Computed values

formula; system; theory; remark; adiabatic IP [eV]; EA_ad [eV]
gaseous GaF2I; name: difluoroiodogallium; B2GP-PLYP-D3(BJ)//ωB97X-D3(BJ); not checked against measurements; 10.31; 1.88